Crystal	Symmetry	System	experiment	Method	Result
monoclinic Cl4Cs2Ge	C2/m	-	-	r2SCAN+rVV10	mass density 3.40 g/cm^3; energy above the lowest-energy combination of other phases 13 meV per atom; E_coh 3.35 eV per atom
orthorhombic O5RbSc3	Pnma	-	-	r²SCAN	mass density 3.97 g/cm^3; E_coh 6.47 eV per atom
rhombohedral Co24GaN6Zn7	R-3m	-	-	r²SCAN	mass density 8.40 g/cm^3; energy above the lowest-energy combination of other phases 70 meV per atom; E_coh 4.09 eV per atom; density of states at the Fermi level 0.35 per eV per atom
hexagonal C2TaTi	P6_3/mmc	-	-	r²SCAN	mass density 9.89 g/cm^3; energy above the lowest-energy combination of other phases 103 meV per atom; E_coh 7.75 eV per atom; density of states at the Fermi level 0.45 per eV per atom
hexagonal C8N7PtTa8W8	P-6m2	-	-	r²SCAN	mass density 15.67 g/cm^3; energy above the lowest-energy combination of other phases 46 meV per atom; E_coh 7.78 eV per atom; density of states at the Fermi level 0.20 per eV per atom
triclinic O7Sb2Si2	P-1	-	-	r²SCAN	mass density 4.38 g/cm^3; energy above the lowest-energy combination of other phases 29 meV per atom; E_coh 5.38 eV per atom
Ag15ScInP15N32	I-4	-	-	r2SCANh	mass density 6.22 g/cm^3; energy above the lowest-energy combination of other phases 169 meV per atom
TiGeVO6	P42nm	-	-	r2SCAN+U	mass density 5.00 g/cm^3; energy above the lowest-energy combination of other phases 16 meV per atom
TeO2	Pbcn	-	TeO2 (P41212): cohesive energy 3.57 eV per atom (heats of formation); TeO2 (α (paratellurite), P41212): density 6 g/cm³ (single crystal)	r2SCAN+rVV10	mass density 5.85 g/cm^3; energy above the lowest-energy combination of other phases 6 meV per atom; E_coh 3.85 eV per atom
tetragonal scandium monotelluride	P4/nmm	non-spin-polarized	ScTe (hexagonal, P63/mmc): density 5.65 g/cm³ (298 K)	r2SCAN+rVV10	mass density 5.70 g/cm^3; E_coh 4.66 eV per atom; density of states at the Fermi level 0.622 per eV per atom
orthorhombic ordered K0.5Na0.5LaO2	Pmma	-	-	r²SCAN	mass density 4.73 g/cm^3; energy above the lowest-energy combination of other phases 64 meV per atom; E_coh 5.46 eV per atom
hexagonal Ni5Zr	P6_3mc	-	-	r²SCAN	mass density 8.68 g/cm^3; energy above the lowest-energy combination of other phases 10 meV per atom; E_coh 5.12 eV per atom; density of states at the Fermi level 0.48 per eV per atom
Mn8PdSi15O40	P-1	-	-	r2SCAN+U	mass density 4.23 g/cm^3
V6N7	P-6m2	-	-	r²SCAN	mass density 6.08 g/cm^3; energy above the lowest-energy combination of other phases 81 meV per atom; E_coh 5.91 eV per atom; density of states at the Fermi level 0.35 per eV per atom
tetragonal Ru2SnZn	P4/mmm	-	-	r2SCAN+rVV10	mass density 10.89 g/cm^3; energy above the lowest-energy combination of other phases 121 meV per atom; E_coh 4.65 eV per atom; density of states at the Fermi level 0.87 per eV per atom
monoclinic IrRhSi2	P2_1/m	-	-	r²SCAN	mass density 10.52 g/cm^3; energy above the lowest-energy combination of other phases -5 meV per atom; E_coh 6.26 eV per atom; density of states at the Fermi level 0.35 per eV per atom
rhombohedral Bi3K4O12Sb	R-3	-	-	r²SCAN	mass density 5.46 g/cm^3; energy above the lowest-energy combination of other phases 2 meV per atom; E_coh 3.76 eV per atom
rhombohedral Bi2SSe2	R-3m	-	-	r2SCAN+D4	mass density 7.13 g/cm^3; energy above the lowest-energy combination of other phases -2 meV per atom
orthorhombic GaNaO3Sr	Pna2_1	-	-	r²SCAN	mass density 4.21 g/cm^3; energy above the lowest-energy combination of other phases -6 meV per atom; E_coh 4.74 eV per atom
rhombohedral Al2BaGa3La2	R-3m	-	-	r2SCAN+rVV10	mass density 5.03 g/cm^3; E_coh 4.01 eV per atom; density of states at the Fermi level 0.584 per eV per atom
orthorhombic O12Tl2W3	Pbcn	-	-	r2SCAN+U	mass density 5.74 g/cm^3; energy above the lowest-energy combination of other phases 73 meV per atom
Sc3InN2	P63/mmc	-	-	r2SCAN+rVV10	mass density 5.12 g/cm^3; energy above the lowest-energy combination of other phases 7 meV per atom; E_coh 5.84 eV per atom; density of states at the Fermi level 0.34 per eV per atom
monoclinic ordered Pt2Ga0.5Al0.5Ge	Pm	-	-	r²SCAN	mass density 13.23 g/cm^3; energy above the lowest-energy combination of other phases 7 meV per atom; E_coh 5.31 eV per atom; density of states at the Fermi level 0.21 per eV per atom
triclinic Li3MgO5Ta	P-1	-	-	r²SCAN	mass density 5.43 g/cm^3; energy above the lowest-energy combination of other phases 20 meV per atom; E_coh 5.60 eV per atom
RhZnAl2	I4/mmm	-	-	r²SCAN	mass density 6.67 g/cm^3; E_coh 4.07 eV per atom; density of states at the Fermi level 0.215 per eV per atom
orthorhombic AuBaC6	Immm	-	-	r2SCAN+rVV10	mass density 5.48 g/cm^3; energy above the lowest-energy combination of other phases 23 meV per atom; E_coh 6.74 eV per atom; density of states at the Fermi level 0.23 per eV per atom
monoclinic AgCu16La7O32	P2	-	-	r2SCAN+U	mass density 6.48 g/cm^3; energy above the lowest-energy combination of other phases 20 meV per atom; density of states at the Fermi level 0.09 per eV per atom
orthorhombic CaCs2O2	Ibam	-	-	r2SCAN+rVV10	mass density 4.67 g/cm^3; energy above the lowest-energy combination of other phases 95 meV per atom; E_coh 3.83 eV per atom
tetragonal Ag6BiS8Sb	P-42m	-	-	r2SCAN+rVV10	mass density 5.30 g/cm^3; energy above the lowest-energy combination of other phases 99 meV per atom; E_coh 3.17 eV per atom
BaMg2N2	P-3m1	-	-	r²SCAN	mass density 4.52 g/cm^3; energy above the lowest-energy combination of other phases 79 meV per atom; E_coh 3.75 eV per atom
orthorhombic BaHfN3PaSi	Cmcm	-	-	r2SCAN+rVV10	mass density 8.48 g/cm^3; energy above the lowest-energy combination of other phases 107 meV per atom; E_coh 6.49 eV per atom; density of states at the Fermi level 0.07 per eV per atom
orthorhombic B6FeY2	Pbam	-	-	r²SCAN	mass density 5.35 g/cm^3; energy above the lowest-energy combination of other phases 8 meV per atom; E_coh 6.16 eV per atom; density of states at the Fermi level 0.11 per eV per atom